Crystal; System; Theory; Remark; Log10 of the uptake rate on Mo(110) over that on SiO2 (250 °C); Log10 of the uptake rate on Mo(110) over that on SiO2 (400 °C); Log10 of the uptake rate on Mo(110) over that on SiO2 (550 °C)
bare Mo(110) versus amorphous SiO2 with 4.1 OH per nm²; "initial uptake of MoCl5 after the inhibitor pentanenitrile (100 Pa; a layer with a one-molecule gap in each cell wherever it stays), precursor at 10 Pa"; transition-state theory on optB88-vdW//r2SCAN+rVV10 (no better than guessing on published processes); "r2SCAN+rVV10 missed its lab check on sticking probabilities; first steps on ideal surfaces, not a film's selectivity; one patch of a glass that a learned potential made; the slab has a lower form; this approach missed its lab check on selectivity; uptake on Mo(110) may be too high; uptake on SiO2 may be too low"; 0.0; 0.4; 1.0